HSE06 on r²SCAN geometries gives a Ga atom (bonded to 4 O; 3.00 Å from the defect) at an O vacancy holding one H (charge +1; as H on metal; the missing O was bonded to 2 In, 1 Ga and 1 Zn; nearest metals In at 2.0 Å, Zn at 2.1 Å, Ga at 2.2 Å, In at 2.8 Å and Zn at 3.2 Å) in InGaZnO4 in the amorphous phase (remark: such values missed their lab check; a learned potential made the glass) a ⁷¹Ga QCC (C_Q) of 19.1 MHz. PBE0-D3(BJ)//ωB97X-D3(BJ) predicts that gaseous ZrCl3(OAc) (name: (acetato)trichlorozirconium) (remark: not checked against measurements) has a vertical ionisation energy (VIE) of 10.92 eV, an adiabatic ionisation potential (AIP) of 10.12 eV, a vertical EA of 0.88 eV, an adiabatic electron affinity (AEA) of 1.25 eV and a VDE of the anion of 1.81 eV. rev-vdW-DF2 predicts that the CH4/Mo(110) adsorption system has an adsorption zero-point energy difference, adsorbed minus free state of 0.01 eV, a net charge of the adsorbed species by Bader analysis of -0.04 e, a Δφ on adsorption at 1.12 nm² per adsorbate of -0.13 eV and a highest-frequency harmonic mode of the adsorbate of 3056 cm^-1. transition-state theory on PBE0-D3(BJ) gives the gas-phase reaction BiPh3 + NH3 → BiPh2(NH2) + C6H6 (remark: not checked against measurements; the barrier from the reactants' complex may be much higher) a log10 of the reaction frequency per molecule (s⁻¹) in 100 Pa of co-reactant at 200 °C of -13.9, a log10 of the reaction frequency per molecule (s⁻¹) in 100 Pa of co-reactant at 300 °C of -11.0 and a log10 of the reaction frequency per molecule (s⁻¹) in 100 Pa of co-reactant at 400 °C of -8.9. ωB97M-V//ωB97X-D3(BJ) predicts that gaseous Si(CH2Ph)Cl3 (name: (benzyl)trichlorosilane) has an adiabatic electron affinity (AEA) of 0.40 eV. HSE06-D3(BJ)//r²SCAN+rVV10 gives the etch step (*Si)SiH2(OH) + H2O(g) → *SiH + SiH2(OH)2(g) (H2O breaking the last Si-Si back bond) on hydrogen-terminated silicon (111) with one Si-H bond per top-layer atom (simulation cell of 1.15 nm²) (remark: its k-points omit Γ, so the gap may be too wide) a calculated band gap of the thin slab before the reaction step, including surface states of 1.85 eV, an E_HOMO (slab, before reaction, vs. vacuum) of -5.49 eV, an E_LUMO − E_vac of the slab before reaction of -3.64 eV, a calculated thin-slab energy gap at the reaction saddle point, taking surface states into account of 1.84 eV, a calculated thin-slab band gap including surface states after the reaction step and removal of any gaseous product of 1.85 eV and a highest occupied orbital energy ε_HOMO of the slab relative to E_vac (post-step, any volatile product removed) of -5.27 eV. scalar-relativistic MP2 predicts that an isolated pair of neutral Na and Tc atoms (lowest electronic state found, spin-unrestricted) (remark: less sure, as one determinant describes the pair poorly; unlike r2SCAN's) has a difference between the numbers of majority- and minority-spin electrons at 0.8 Å of 0.00. a collision-limit estimate on PBE0-D3(BJ) gives the gas-phase reaction RhF3 → RhF2 + F (remark: not checked against measurements) a log10 k_∞ (s⁻¹), upper bound, 200 °C of -11.2, a log10 k_∞ (s⁻¹), upper bound, 300 °C of -6.5 and a log10 k_∞ (s⁻¹), upper bound, 400 °C of -3.2.